crystal & symmetry & system & functional & result \\
\hline
PtSn4 & Ccce & - & DFT (r2SCAN) & E_form -0.2 eV/atom \\
ScVGe4 & F222 & (110) surface, 6.5 Å film & DFT (PBEsol) & average nearest-neighbour interatomic distance 2.544 Å; separation of the film's two opposite outermost atomic planes 5.785 Å; shortest interatomic distance 2.491 Å \\